compound  case  method  remark  result
low-density a-InGaZnO₄ model with ρ = 4.75 g·cm⁻³  O atom (bonded to 2 In and 1 Zn; 3.95 Å from the defect) at an O vacancy holding one H (charge -1; as H on metal; the missing O was bonded to 1 In, 1 Ga and 1 Zn; nearest metals Zn at 1.6 Å, Ga at 2.0 Å, In at 2.5 Å, Ga at 3.2 Å and Zn at 3.7 Å)  DFT (r2SCAN)  not checked against measurements; a learned potential made the glass; metals trap two of the electrons, and in HSE06 such forms are almost never as stable as charge +1; without the cell's charged background, about 0.2 eV higher per unit of positive charge; with the core hole its sign may differ  initial-state O 1s binding-energy shift (relative to its element's mean in the defect-free film) 0.18 eV; initial-state O 1s binding-energy shift (relative to the same atom without the defect) -0.09 eV
amorphous 1:2:1 indium-gallium-zinc oxide  O atom (bonded to 1 In, 2 Ga and 1 Zn; 3.32 Å from the defect) at interstitial H (charge -1; as a hydroxyl; nearest metals Ga at 2.5 Å, Ga at 2.6 Å, Ga at 2.6 Å, Ga at 2.6 Å and In at 2.6 Å)  DFT (r2SCAN)  not checked against measurements; a learned potential made the glass; metals trap two of the electrons, and in HSE06 such forms are almost never as stable as charge +1; without the cell's charged background, about 0.2 eV higher per unit of positive charge; with the core hole its sign may differ  initial-state O 1s binding-energy shift (relative to its element's mean in the defect-free film) -0.04 eV; initial-state O 1s binding-energy shift (relative to the same atom without the defect) -0.16 eV
amorphous ternary oxide containing indium and zinc in a mole ratio of 1 to 5  O atom (bonded to 4 Zn; 2.97 Å from the defect) at an O vacancy holding one H (charge -1; as H on metal; the missing O was bonded to 4 Zn; nearest metals Zn at 1.8 Å, Zn at 1.9 Å, Zn at 2.4 Å, Zn at 2.6 Å and Zn at 3.2 Å)  DFT (r2SCAN)  not checked against measurements; a learned potential made the glass; it may ionize in a larger cell; metals trap two of the electrons, and in HSE06 such forms are almost never as stable as charge +1; without the cell's charged background, about 0.2 eV higher per unit of positive charge; with the core hole its sign may differ  initial-state O 1s binding-energy shift (relative to its element's mean in the defect-free film) 0.03 eV; initial-state O 1s binding-energy shift (relative to the same atom without the defect) 0.02 eV
amorphous 5:1:3 indium-gallium-zinc oxide  O atom (neighbours Zn at 2.00 Å (which has 4 O), In at 2.17 Å (6 O), In at 2.17 Å (5 O), In at 2.20 Å (5 O); 2.75 Å from the defect) at an O vacancy (charge +2; the missing O was bonded to 3 In and 1 Zn; nearest metals In at 2.3 Å, In at 2.3 Å, Zn at 2.6 Å, In at 2.6 Å and In at 3.7 Å)  DFT (r2SCAN)  not checked against measurements; a learned potential made the glass; without the cell's charged background, about 0.2 eV higher per unit of positive charge; with the core hole its sign may differ  initial-state O 1s binding-energy shift (relative to its element's mean in the defect-free film) 0.18 eV; initial-state O 1s binding-energy shift (relative to the same atom without the defect) 0.69 eV
amorphous In-Ga-Zn oxide (In:Ga:Zn = 2:2:1)  O atom (bonded to 1 In, 1 Ga and 2 Zn; 3.01 Å from the defect) at interstitial H (charge -1; as H on metal; nearest metals Zn at 1.6 Å, In at 2.3 Å, In at 2.6 Å, Ga at 3.4 Å and In at 3.6 Å)  DFT (r2SCAN)  not checked against measurements; a learned potential made the glass; usually not the lowest form at this charge; without the cell's charged background, about 0.2 eV higher per unit of positive charge; with the core hole its sign may differ  initial-state O 1s binding-energy shift (relative to its element's mean in the defect-free film) 0.44 eV; initial-state O 1s binding-energy shift (relative to the same atom without the defect) 0.20 eV
amorphous 2:1:2 indium-gallium-zinc oxide  O atom (bonded to 2 Ga and 1 Zn; 2.61 Å from the defect) at interstitial H (charge +1; as a hydroxyl; nearest metals Ga at 2.3 Å, Zn at 2.4 Å, Ga at 2.5 Å, Ga at 2.9 Å and In at 3.3 Å)  DFT (r2SCAN)  not checked against measurements; a learned potential made the glass; includes a lasting rearrangement of the glass; without the cell's charged background, about 0.2 eV higher per unit of positive charge; with the core hole its sign may differ  initial-state O 1s binding-energy shift (relative to its element's mean in the defect-free film) 0.01 eV; initial-state O 1s binding-energy shift (relative to the same atom without the defect) -0.09 eV
amorphous In-Ga-Zn oxide (In:Ga:Zn = 3:1:2)  O atom (bonded to 2 Ga and 1 Zn; to 1 In and 2 Ga without the defect; 2.98 Å from the defect) at an O vacancy holding one H (charge -1; as H on metal; the missing O was bonded to 1 In, 1 Ga and 2 Zn; nearest metals Zn at 1.9 Å, Ga at 1.9 Å, Zn at 2.4 Å, In at 3.2 Å and Ga at 3.4 Å)  DFT (r2SCAN)  not checked against measurements; a learned potential made the glass; it may ionize in a larger cell; metals trap two of the electrons, and in HSE06 such forms are almost never as stable as charge +1; without the cell's charged background, about 0.2 eV higher per unit of positive charge; with the core hole its sign may differ  initial-state O 1s binding-energy shift (relative to its element's mean in the defect-free film) 0.26 eV; initial-state O 1s binding-energy shift (relative to the same atom without the defect) 0.17 eV
amorphous ternary oxide containing indium and gallium in a mole ratio of 1 to 2  O atom (bonded to 3 Ga; 2.50 Å from the defect) at an O vacancy holding one H (charge -1; as H on metal; the missing O was bonded to 2 In and 1 Ga; nearest metals Ga at 1.5 Å, In at 2.0 Å, In at 2.4 Å, Ga at 3.0 Å and Ga at 3.4 Å)  DFT (r2SCAN)  not checked against measurements; a learned potential made the glass; metals trap two of the electrons, and in HSE06 such forms are almost never as stable as charge +1; without the cell's charged background, about 0.2 eV higher per unit of positive charge; with the core hole its sign may differ  initial-state O 1s binding-energy shift (relative to its element's mean in the defect-free film) -0.07 eV; initial-state O 1s binding-energy shift (relative to the same atom without the defect) -0.23 eV
amorphous 4:2:3 indium-gallium-zinc oxide  O atom (bonded to 2 In and 2 Zn; 3.29 Å from the defect) at interstitial H (charge +1; as a hydroxyl; nearest metals Zn at 2.4 Å, In at 2.4 Å, In at 2.7 Å, In at 2.8 Å and In at 3.0 Å)  DFT (r2SCAN)  not checked against measurements; a learned potential made the glass; without the cell's charged background, about 0.2 eV higher per unit of positive charge; with the core hole its sign may differ  initial-state O 1s binding-energy shift (relative to its element's mean in the defect-free film) -0.23 eV; initial-state O 1s binding-energy shift (relative to the same atom without the defect) 0.10 eV
amorphous Ga-Zn oxide (Ga:Zn = 1:5)  O atom (bonded to 1 Ga and 3 Zn; 3.21 Å from the defect) at interstitial H (charge -1; as a hydroxyl; nearest metals Zn at 2.3 Å, Zn at 2.4 Å, Ga at 2.5 Å, Zn at 2.5 Å and Zn at 2.6 Å)  DFT (r2SCAN)  not checked against measurements; a learned potential made the glass; it may ionize in a larger cell; metals trap two of the electrons, and in HSE06 such forms are almost never as stable as charge +1; includes a lasting rearrangement of the glass; without the cell's charged background, about 0.2 eV higher per unit of positive charge; with the core hole its sign may differ  initial-state O 1s binding-energy shift (relative to its element's mean in the defect-free film) 0.24 eV; initial-state O 1s binding-energy shift (relative to the same atom without the defect) -0.10 eV
amorphous 2:1:1 indium-gallium-zinc oxide  O atom (bonded to 1 In, 1 Ga and 2 Zn; 2.99 Å from the defect) at an O vacancy (charge 0; the missing O was bonded to 3 In and 1 Zn; nearest metals Zn at 1.7 Å, In at 1.8 Å, In at 2.2 Å, In at 2.6 Å and Zn at 3.5 Å)  DFT (r2SCAN)  not checked against measurements; a learned potential made the glass; with the core hole its sign may differ  initial-state O 1s binding-energy shift (relative to its element's mean in the defect-free film) -0.29 eV; initial-state O 1s binding-energy shift (relative to the same atom without the defect) -0.02 eV
amorphous 1:1:4 indium-gallium-zinc oxide  O atom (bonded to 4 Zn; 3.43 Å from the defect) at interstitial H (charge +1; as a hydroxyl; nearest metals Zn at 2.3 Å, Zn at 2.4 Å, Zn at 2.4 Å, In at 2.5 Å and Zn at 2.6 Å)  DFT (r2SCAN)  not checked against measurements; a learned potential made the glass; includes a lasting rearrangement of the glass; without the cell's charged background, about 0.2 eV higher per unit of positive charge; with the core hole its sign may differ  initial-state O 1s binding-energy shift (relative to its element's mean in the defect-free film) 0.01 eV; initial-state O 1s binding-energy shift (relative to the same atom without the defect) -0.07 eV
amorphous ternary oxide containing indium and zinc in a mole ratio of 1 to 1  O atom (bonded to 3 In and 1 Zn; 2.79 Å from the defect) at an O vacancy (charge 0; the missing O was bonded to 3 In and 1 Zn; nearest metals In at 2.0 Å, In at 2.4 Å, Zn at 2.6 Å, In at 2.8 Å and Zn at 3.4 Å)  DFT (r2SCAN)  not checked against measurements; a learned potential made the glass; with the core hole its sign may differ  initial-state O 1s binding-energy shift (relative to its element's mean in the defect-free film) 0.74 eV; initial-state O 1s binding-energy shift (relative to the same atom without the defect) -0.09 eV
amorphous ternary oxide containing gallium and zinc in a mole ratio of 2 to 1  O atom (bonded to 2 Ga and 1 Zn; 3.71 Å from the defect) at interstitial H (charge -1; as a hydroxyl; nearest metals Ga at 2.4 Å, Ga at 2.4 Å, Ga at 2.5 Å, Ga at 2.5 Å and Ga at 2.6 Å)  DFT (r2SCAN)  not checked against measurements; a learned potential made the glass; metals trap two of the electrons, and in HSE06 such forms are almost never as stable as charge +1; without the cell's charged background, about 0.2 eV higher per unit of positive charge; with the core hole its sign may differ  initial-state O 1s binding-energy shift (relative to its element's mean in the defect-free film) 0.22 eV; initial-state O 1s binding-energy shift (relative to the same atom without the defect) -0.03 eV
amorphous ternary oxide containing indium and zinc in a mole ratio of 1 to 3  O atom (bonded to 1 In and 3 Zn; to 1 In and 2 Zn without the defect; 2.68 Å from the defect) at interstitial H (charge -1; as H on metal; nearest metals Zn at 1.7 Å, In at 1.9 Å, Zn at 2.6 Å, Zn at 2.8 Å and Zn at 3.2 Å)  DFT (r2SCAN)  not checked against measurements; a learned potential made the glass; usually not the lowest form at this charge; without the cell's charged background, about 0.2 eV higher per unit of positive charge; with the core hole its sign may differ  initial-state O 1s binding-energy shift (relative to its element's mean in the defect-free film) -0.36 eV; initial-state O 1s binding-energy shift (relative to the same atom without the defect) -0.10 eV
Ga₂O₃ with an amorphous structure  O atom (bonded to 3 Ga; 2.98 Å from the defect) at an O vacancy (charge 0; the missing O was bonded to 3 Ga; nearest metals Ga at 1.3 Å, Ga at 1.8 Å, Ga at 1.9 Å, Ga at 3.2 Å and Ga at 3.4 Å)  DFT (r2SCAN)  not checked against measurements; a learned potential made the glass; includes a lasting rearrangement of the glass; with the core hole its sign may differ  initial-state O 1s binding-energy shift (relative to its element's mean in the defect-free film) 0.54 eV; initial-state O 1s binding-energy shift (relative to the same atom without the defect) 0.41 eV
amorphous ternary oxide containing indium and zinc in a mole ratio of 2 to 1  O atom (bonded to 2 In and 1 Zn; 3.16 Å from the defect) at an O vacancy holding one H (charge +1; as H on metal; the missing O was bonded to 3 In; nearest metals In at 1.8 Å, In at 2.1 Å, In at 3.5 Å, In at 3.6 Å and In at 3.6 Å)  DFT (r2SCAN)  not checked against measurements; a learned potential made the glass; includes a lasting rearrangement of the glass; without the cell's charged background, about 0.2 eV higher per unit of positive charge; with the core hole its sign may differ  initial-state O 1s binding-energy shift (relative to its element's mean in the defect-free film) 0.11 eV; initial-state O 1s binding-energy shift (relative to the same atom without the defect) -0.01 eV
amorphous In-Ga oxide (In:Ga = 3:1)  O atom (bonded to 4 In; 3.34 Å from the defect) at an O vacancy (charge +2; the missing O was bonded to 2 In and 1 Ga; nearest metals In at 2.5 Å, In at 2.6 Å, Ga at 2.9 Å, Ga at 3.1 Å and In at 3.5 Å)  DFT (r2SCAN)  not checked against measurements; a learned potential made the glass; without the cell's charged background, about 0.2 eV higher per unit of positive charge; with the core hole its sign may differ  initial-state O 1s binding-energy shift (relative to its element's mean in the defect-free film) 0.36 eV; initial-state O 1s binding-energy shift (relative to the same atom without the defect) 0.19 eV
amorphous 10:1:1 indium-gallium-zinc oxide  O atom (bonded to 2 In and 1 Ga; 2.89 Å from the defect) at an O vacancy holding two H (charge +2; as one H on metal and a hydroxyl; the missing O was bonded to 3 In; nearest metals In at 1.8 Å, In at 2.3 Å, In at 2.3 Å, In at 3.2 Å and In at 3.6 Å)  DFT (r2SCAN)  not checked against measurements; a learned potential made the glass; without the cell's charged background, about 0.2 eV higher per unit of positive charge; with the core hole its sign may differ  initial-state O 1s binding-energy shift (relative to its element's mean in the defect-free film) 0.12 eV; initial-state O 1s binding-energy shift (relative to the same atom without the defect) 0.22 eV
all-amorphous HfO₂-on-InGaZnO₄ stack  model's only O atom bonded to one Ga, one Hf and one In in the amorphous InGaZnO4 in a stack  PBEsol on HSE06 geometries  atoms' shifts narrowly missed their lab check; one small model of the interface  initial-state O 1s binding-energy shift (relative to the mean line inside the amorphous InGaZnO4) -0.64 eV
amorphous 2:3:1 indium-gallium-zinc oxide  O atom (bonded to 3 Ga; 3.35 Å from the defect) at an O vacancy holding two H (charge 0; as two H on metals; the missing O was bonded to 2 In, 1 Ga and 1 Zn; nearest metals In at 1.8 Å, Ga at 2.1 Å, Zn at 2.4 Å, In at 2.4 Å and In at 3.4 Å)  DFT (r2SCAN)  not checked against measurements; a learned potential made the glass; with the core hole its sign may differ  initial-state O 1s binding-energy shift (relative to its element's mean in the defect-free film) 0.28 eV; initial-state O 1s binding-energy shift (relative to the same atom without the defect) -0.04 eV
amorphous In-Ga-Zn oxide (In:Ga:Zn = 1:3:2)  O atom (bonded to 2 Ga and 1 Zn; 2.94 Å from the defect) at an O vacancy (charge 0; the missing O was bonded to 3 Ga; nearest metals Ga at 1.4 Å, Ga at 1.7 Å, Ga at 2.1 Å, Ga at 3.5 Å and Ga at 3.5 Å)  DFT (r2SCAN)  not checked against measurements; a learned potential made the glass; with the core hole its sign may differ  initial-state O 1s binding-energy shift (relative to its element's mean in the defect-free film) -0.39 eV; initial-state O 1s binding-energy shift (relative to the same atom without the defect) -0.13 eV